| crystal | symmetry | case | method | remark | result |
|---|---|---|---|---|---|
| amorphous Si3N4 with 4.3 NH2 and 4.3 NH per nm² | - | band of the Si-N stretch of NH2 bonded to Si (mixed with the motion of the slab's own bonds; wag of NH2 bonded to Si; 6 modes per cell), 1.2 nm² cell | rev-vdW-DF2 | such values missed their lab check in r2SCAN+rVV10; one small patch, and a learned potential made the glass | harmonic wavenumber (intensity-weighted mean) 782 cm-1 |
| otherwise H-covered Si(110) | - | band of the bend of SiH bonded to three Si (the lower in wavenumber of 2 such; one mode per cell) at the reacting site before the step SiH3CH3(g) → SiH2CH3* + H* (at two bonded surface atoms (bare Si and bare Si)), 1.3 nm² cell | r2SCAN+rVV10 | - | harmonic wavenumber 588 cm-1; harmonic wavenumber with D in place of H 431 cm-1 |
| theta-alumina | - | H–vacancy defect pair (Hᵢ–Vac_O), charge -1, at a 3-fold site of O, Cs symmetry, local vibrational mode: the 2nd highest of 3 | PBEsol at r2SCAN's lattice | - | harmonic wavenumber 1640 cm-1 |
| HfO2 | Pca21 | interstitial H next to interstitial H, charge 0, C1 symmetry, local vibrational mode: the 2nd highest of 4, a rattling of H2 mixed with its rotation, which is far from harmonic | DFT (r2SCAN) | - | harmonic wavenumber 1223 cm-1; harmonic wavenumber (D in place of H at both of the defect's H) 882 cm-1 |
| α-cristobalite SiO₂(101) surface with 4.9 single silanol groups per nm² | - | band of the Hf-H stretch of HfH bonded to five C, N and O (one mode per cell) at the reacting site after the step O-Hf(C5H5)(NMe2)2* → O-HfH(C5H5)(NMe2)* + MeN=CH2 (earlier: HfCp(NMe2)3 binds at O-H and loses NMe2 as HNMe2), simulation cell of 1.6 nm² | rev-vdW-DF2 | such values missed their lab check in r2SCAN+rVV10; the product may have lower forms | harmonic wavenumber 1516 cm-1 |
| AlN(10-10), with one NH2 on each top Al and one H on each top N | - | band of the N-H stretch of hydrogen-bonded NH2 bonded to Al (one mode per cell) at the reacting site after the step N-H* + HfCl4 → N-HfCl3* + HCl, 0.9 nm² cell | r2SCAN+rVV10 | noisy force constants; the product may have lower forms | harmonic wavenumber 3356 cm-1; harmonic wavenumber with D in place of H 2438 cm-1 |
| gaseous TeOBr⁻ | - | singlet, anion of: bromooxotellurium | ωB97X-D3(BJ) | a ground state's spin is unsure | harmonic wavenumber (mode 1 of 3 in ascending order) 146 cm-1; harmonic wavenumber (mode 2 of 3 in ascending order) 211 cm-1; harmonic wavenumber (mode 3 of 3 in ascending order) 795 cm-1 |
| gaseous GaHF2⁻ | - | doublet, anion of: difluorohydridogallium | ωB97X-D3(BJ) | - | harmonic wavenumber (mode 1 of 6 in ascending order) 190 cm-1; harmonic wavenumber (mode 2 of 6 in ascending order) 530 cm-1; harmonic wavenumber (mode 3 of 6 in ascending order) 532 cm-1; harmonic wavenumber (mode 4 of 6 in ascending order) 555 cm-1; harmonic wavenumber (mode 5 of 6 in ascending order) 560 cm-1; harmonic wavenumber (mode 6 of 6 in ascending order) 1677 cm-1 |
| β-Ga2O3 | C2/m | C on O's site, charge +4, at a 4-fold site of Ga and a 3-fold site of O, C1 symmetry, local vibrational mode: the 2nd highest of 3 found about its light atoms | DFT (r2SCAN) | its lab check passed, but had no case like this; further local modes may be missing | harmonic wavenumber 1428 cm-1; harmonic wavenumber (80-site cell, one k-point) 1487 cm-1; harmonic wavenumber (¹³C in place of ¹²C at the defect's C) 1387 cm-1; harmonic wavenumber (¹⁸O in place of ¹⁶O at an O 1.30 Å from the defect's C) 1416 cm-1 |
| GaN(0001) covered by 3/4 ML OH + 1/4 ML H₂O at Ga atop sites | - | band of the bend of OH bonded to Ga (the lower in wavenumber of 2 such; 2 modes per cell), simulation cell of 1.0 nm² | r2SCAN+rVV10 | the slab has an unscreened polarization field | harmonic wavenumber (intensity-weighted mean) 875 cm-1; harmonic wavenumber with D in place of H 655 cm-1 |
| gaseous Sb(NH2)⁺ | - | doublet, cation of: amidoantimony | ωB97X-D3(BJ) | - | harmonic wavenumber (mode 1 of 6 in ascending order) 648 cm-1; harmonic wavenumber (mode 2 of 6 in ascending order) 753 cm-1; harmonic wavenumber (mode 3 of 6 in ascending order) 766 cm-1; harmonic wavenumber (mode 4 of 6 in ascending order) 1578 cm-1; harmonic wavenumber (mode 5 of 6 in ascending order) 3530 cm-1; harmonic wavenumber (mode 6 of 6 in ascending order) 3632 cm-1 |
| gaseous RuO(OH) | - | name: hydroxooxoruthenium | ωB97X-D3(BJ) | a ground state's spin is unsure | harmonic wavenumber (mode 1 of 6 in ascending order) 141 cm-1; harmonic wavenumber (mode 2 of 6 in ascending order) 416 cm-1; harmonic wavenumber (mode 3 of 6 in ascending order) 516 cm-1; harmonic wavenumber (mode 4 of 6 in ascending order) 742 cm-1; harmonic wavenumber (mode 5 of 6 in ascending order) 1101 cm-1; harmonic wavenumber (mode 6 of 6 in ascending order) 3957 cm-1 |